Simulation summary

Within HSE, RbKSrH4 (I4mm) is found to have a theoretical Eg of 4.1 eV.
trigonal Br6 Mg2 Sr1 (P-31m) was studied in HSE, where its theoretical Eg equals 5.5 eV.
orthorhombic Ca1 Co2 N1 Sb1 (Cmcm) was studied in r²SCAN, where its theoretical Eg equals 0.0 eV.
monoclinic Br4 Ca1 Eu1 (P2/m) was studied in HSE, where its theoretical Eg equals 3.3 eV.